{"formula": "the gas-phase dissociative ionization e⁻ + Nb(NMe2) → Nb + NMe2⁺ + 2 e⁻", "xc": "CCSD(T)//ωB97X-D3(BJ)", "remark": "not checked against measurements; a ground state's spin is unsure; the ion is taken intact, though it has a lower isomer", "0 K thermochemical threshold energy [eV]": 12.51}
{"formula": "the gas-phase dissociative electron attachment e⁻ + Me2SO2 → CH3SO2 + CH3⁻", "case": "parent molecule: dimethyl sulfone", "xc": "ωB97M-V//ωB97X-D3(BJ)", "remark": "not checked against measurements", "0 K thermochemical threshold energy [eV]": 2.95}